Calculated properties

an O vacancy in amorphous InGaZnO4, 168-atom sample no. 4; HISS + transition-state theory with r2SCAN prefactors (remark: a learned potential made the glass; not checked against measurements); log10 of the defect diffusion coefficient in cm²/s at 100 °C, with the Fermi level at the CBM and trapping at charge 0 -24.2; log10 of the defect diffusion coefficient in cm²/s at 200 °C, with the Fermi level at the CBM and trapping at charge 0 -19.3; log10 of the defect diffusion coefficient in cm²/s at 300 °C, with the Fermi level at the CBM and trapping at charge 0 -16.1